DFT results

According to r2SCAN+rVV10, Ta4WMo2As2 in I4/mmm has a density of 13.88 g/cm^3, a cohesive energy (E_coh) of 6.85 eV per atom and a density of states at the Fermi level of 0.494 per eV per atom.